Simulation summary

## zinc zirconium titanium oxide Zn2ZrTiO6 in C2/m
rigid-ion Morse (force field) results
remark: doubtful: the cell and its end members may not have kept one structure
mixing energy relative to ZnZrO3 and ZnTiO3 in the C2/m structure: 7.834 meV atom⁻¹